Simulation summary

When the aqueous cleavage of the Si-O bond of Si(OH)2F-OH by F⁻ with NH4⁺ (microsolvated by 3 additional H2O, c(preassociated etchant) = 1 mol/L, associative path) is calculated with r2SCAN-D4/SMD//B3LYP-D4 (remark: this method missed its lab check), the ΔG of the reactant complex vs. separated reactants (25 °C) is -5.3 kJ/mol, the Gibbs free energy of the first transition state (Si-F bond formation) relative to the separated reactants at 25 °C is 19.1 kJ/mol, the Gibbs free energy of the first intermediate (adduct) relative to the separated reactants at 25 °C is -4.5 kJ/mol, the Gibbs energy ΔG at 25 °C of transition state 3 (silicon–oxygen bond cleavage accompanied by hydrogen transfer) referenced to infinitely separated reactants is 41.3 kJ/mol and the Gibbs free energy of the product complex relative to the separated reactants at 25 °C is 4.9 kJ/mol.